Calculated properties

ωB97M-V/SMD//B3LYP-D4 run on reaction of the TiO₂ model cluster Ti(OH)₃-OTi(OH)₃ with HF₂⁻ and NH₄⁺ in water that breaks the Ti–O bond, 3 more waters included explicitly, 1 mol dm⁻³ etchant with its components already associated, metal first takes up the new ligand (remark: this method missed its lab check; includes the metal's uptake of water; the metal may hold too few waters; forms with a further bridge, which can be much lower, were left out) finished: relative electronic energy of the third intermediate, uncleaved bond and a newly bound group other than H2O on the metal, referenced to the infinitely separated reactants = -148.1 kJ mol⁻¹, electronic energy of TS4 (Ti–O bond cleavage) relative to the separated reactants = -107.6 kJ mol⁻¹